{"formula": "Sc₂Pd₄Zn₃", "sg": "C2/m", "xc": "DFT-r2SCAN", "calculated VBM–CBM gap [eV]": 0.00}
{"formula": "Ga₃AlP₂Sb₂", "sg": "Pm", "case": "neutral point defect V_Sb (next to 1 Al and 3 Ga), supercell of 32 atoms", "xc": "DFT-HSE06", "calculated largest eigenvalue gap in the neighborhood of the Fermi level [eV]": 0.405, "calculated energy of the lowest unoccupied state relative to the highest occupied state [eV]": 0.405, "total spin moment ms of the cell [μ_B]": 1, "maximum local spin moment [μ_B]": 0.180}
{"formula": "Al₂BPAs₂", "sg": "P3m1", "xc": "PET-OMat-S (machine-learned potential)", "VRH shear modulus G [GPa]": 44.29, "Hill Young's modulus EH [GPa]": 112.4, "c11 [GPa]": 131.3, "c12 [GPa]": 48.54, "c13 [GPa]": 46.40, "c33 [GPa]": 194.7}
{"formula": "Ru4Ni", "sg": "Immm", "case": "(001) surface, 6.5 Å film", "xc": "DFT-PBEsol", "calculated VBM–CBM gap [eV]": 0.00}
{"formula": "ZrTi₃C₂", "sg": "P3̄m1", "case": "neutral point defect V_Zr, supercell of 36 atoms", "xc": "TM", "remark": "doubtful: the average over energy may be far from the value at the Fermi level itself, and can even change the other way", "average DOS within approximately ±0.4 eV of the Fermi level [states/eV per atom]": 0.857}
{"formula": "strontium orthogermanate", "sg": "Ama2", "case": "point defect Y_Sr (15-fold site), substituted fraction x = 1/8", "xc": "GW (G0W0 from r2SCAN)", "calculated largest eigenvalue gap in the neighborhood of the Fermi level [eV]": 2.446, "calculated energy of the lowest unoccupied state relative to the highest occupied state [eV]": 2.168}
{"formula": "Nb5Si3", "sg": "P63/mcm", "case": "Pt substituting for Si, 8.33% Pt", "xc": "BLYP", "average DOS within approximately ±0.4 eV of the Fermi level [states/eV per atom]": 0.718}
{"formula": "Mn2Fe3Al4", "sg": "P-3m1", "case": "(10-10) surface, 7.1 Å film", "xc": "PET-OMat-S (machine-learned potential)", "specific surface energy [J m⁻²]": 1.87}
{"formula": "Y2Sc3GaN6", "sg": "C2/m", "case": "(100) surface, 6.9 Å film", "xc": "DFT-r2SCAN", "electron affinity [eV]": 1.90}
{"formula": "Rb4GaI5", "sg": "I4", "case": "(100) surface, 22.5 Å film", "xc": "DFT-r2SCAN", "ionization energy [eV]": 5.19}
{"formula": "Fe₂PtNi", "sg": "I4/mmm", "case": "(100) slab, 7.3 Å thick film", "xc": "BEEF-vdW", "work function Φ [eV]": 4.89}
{"formula": "BaSr3PBr5", "sg": "Imm2", "xc": "optB88-vdW", "remark": "doubtful: it includes the strain energy of another functional's geometry", "E_form [eV per atom]": -2.44}
{"formula": "Sn7Ge3Si4", "sg": "Cm", "xc": "MS0", "average DOS within approximately ±0.4 eV of the Fermi level [states/eV per atom]": 0.134}
{"formula": "Ni2AuSe3", "sg": "P-3m1", "case": "Pd substituting for Ni (6-fold site), 1 in 12", "xc": "DFT-PBEsol", "substitutional energy [eV]": -0.11}
{"formula": "Mg₂Mn₂Te₃Se", "sg": "Fmm2", "xc": "DFT-PBEsol", "remark": "not the ground state", "hole effective mass mh* harmonically averaged over directions [m0]": 0.332, "VRH shear modulus G [GPa]": 11.64, "Hill Young's modulus EH [GPa]": 32.00, "highest Γ-point phonon frequency of the simulation cell [1/cm]": 268.6, "maximum local spin moment [μ_B]": 4.253, "magnetocrystalline anisotropy per atom (positive favours an easy axis over an easy plane) [meV/atom]": 0.060}
{"formula": "Cd₃ZnSe₃Te", "sg": "Cm", "case": "(010) slab, 10.7 Å thick film", "xc": "DFT-PBEsol", "electron affinity [eV]": 4.18}
{"formula": "Sc₅Co", "sg": "C2/m", "case": "(100) slab, 20.3 Å thick film", "xc": "DFT-r2SCAN", "specific surface energy [J m⁻²]": 1.16}
{"formula": "PtPd₄Se₈", "sg": "R3̄m", "xc": "DFT-PBEsol", "average DOS within approximately ±0.4 eV of the Fermi level [states/eV per atom]": 0.428}
{"formula": "Fe₆Co", "sg": "I4/mmm", "case": "(110) slab, 4.0 Å thick film", "xc": "DFT-r2SCAN", "mean nearest-neighbour (NN) spacing [angstrom]": 2.390, "geometric slab thickness excluding atomic radii [angstrom]": 2.024, "minimum nearest-neighbour distance [angstrom]": 2.348}
{"formula": "Ca₂MgCu₄", "sg": "I4/mcm", "case": "(101) slab, 15.0 Å thick film", "xc": "DFT-PBEsol", "work function Φ [eV]": 3.46}
{"formula": "CaNiGe", "sg": "P4/nmm", "case": "(100) slab, 6.2 Å thick film", "xc": "PBEsol+DMFT", "max. long-lived d moment (PM state) [μ_B]": 0.065, "maximum equal-time d-shell moment [μ_B]": 0.983, "quasi-particle mass in units of the bare band mass": 1.141}
{"formula": "Ba₂CaMg₃", "sg": "P4/mmm", "xc": "PBEsol+D3(BJ)", "average DOS within approximately ±0.4 eV of the Fermi level [states/eV per atom]": 0.929}
{"formula": "Hf₄CN", "sg": "Cmmm", "case": "(010) slab, 11.3 Å thick film", "xc": "DFT (LDA)", "work function Φ [eV]": 2.99}
{"formula": "TaFe₂Al", "sg": "P4/mmm", "xc": "HSEsol", "calculated energy of the lowest unoccupied state relative to the highest occupied state [eV]": 0.000}